Simulation summary

At the rev-vdW-DF2 level, AlH2(Me-amd) adsorbed on Al-terminated θ-CuAl2(001) (Me-amd: N,N'-dimethylacetamidinate) shows a longest intra-adsorbate C-N bond length of 1.53 Å, a r(C–C) within the adsorbate of 1.52 Å and a longest intra-adsorbate Al-H bond length of 1.75 Å.

According to rev-vdW-DF2, Al(Me-amd)Cl2 adsorbed on Al/Co-terminated CoAl(110) (Me-amd: N,N'-dimethylacetamidinate) has a longest intra-adsorbate C-N bond length of 1.48 Å, a r(C–C) within the adsorbate of 1.50 Å and a longest intra-adsorbate Al-Cl bond length of 2.33 Å.